## BaRhBiO$_6$ (P312), (11$\bar{2}$0) slab, film 10.8 angstroms in thickness
DFT (r2SCAN) results
CBM depth below vacuum: 5.8 eV

## Sr2CuO3 (Immm), Be substituting for Cu, 1 in 5
DFT (r2SCAN) results
cell parameter a: 3.493 Å
b-axis length: 4.006 Å
unit-cell parameter c: 12.42 Å
doped-site bond distance d$_{avg}$, averaged over the 4 nearest neighbours: 1.887 Å
ΔV/V (per-atom volumes): 0.062 %